Task: estimate the DFT-PBEsol result for Mo2PtNi [Pmmm, orthorhombic].
Answer: Poisson's ratio (Hill) 0.317, longitudinal wave speed cL in a polycrystal 5.732 km/s, transverse wave speed cT in a polycrystalline solid 2.970 km/s and Debye temperature derived from elastic moduli 411.7 K

Task: estimate the DFT-PBEsol result for CaAu4ZnIn [I-4m2, tetragonal] (remark: without LO-TO splitting).
Answer: highest Γ-point phonon frequency 215 cm⁻¹

Task: estimate the rMS-RPBEl result for NbGaF6 [P312, trigonal].
Answer: volume per atom 21.1 Å³/atom

Q: What does DFT-r2SCAN give for ordered Rb0.5K0.5AuC2 [P-4m2, tetragonal]?
A: The volume per atom is 25.7 Å³/atom.

Task: estimate the r2SCAN+D3(BJ) result for BaPtWO6 [P312, trigonal].
Answer: lowest q = 0 optical phonon frequency ν_opt (minus sign if imaginary) 81.15 cm⁻¹, mean clamped-ion dielectric constant 4.734, directionally averaged long-wavelength refractive index 2.176 and birefringence (ne − no) -0.508

Q: What does DFT-HSE06 give for Hf2MoAu [P4/mmm]?
A: The density of electronic states g(E) within roughly 0.2 eV on either side of the Fermi level is 0.636 states/eV per atom and the mean Fermi velocity ⟨vF⟩ is 4.547 10⁵ m/s.

Task: estimate the DFT-HSE06 result for CeCuOTe [P4/nmm, tetragonal] (remark: doubtful).
Answer: calculated band-gap energy 2.09 eV

Q: What does DFT-PBEsol give for Re2N [P63/mmc, hexagonal]?
A: The E_form is -0.11 eV atom⁻¹.
Measurements on Re2N (phase not stated) find a formation enthalpy of 1 kcal/mol (298 K).